DFT results

HfO<sub>2</sub> (hafnia) [Pca2<sub>1</sub>], Mg<sub>Hf</sub>–Ti<sub>Hf</sub>, charge -1, spin 1/2, about C1 symmetry, nucleus: Hf with 7 O at 2.02 to 2.25 Å, 2.25 Å from the atom with the most spin; HSE06 hybrid DFT (remark: this charge is never the stable one; the electron may be partly the host's own; the isotropic part lacks core polarization); principal component of A(¹⁷⁷Hf) with the smallest absolute value: -14.9 MHz; ¹⁷⁷Hf principal hyperfine coupling constant (middle by magnitude): -15.7 MHz; ¹⁷⁷Hf A-tensor eigenvalue of largest magnitude: -16.1 MHz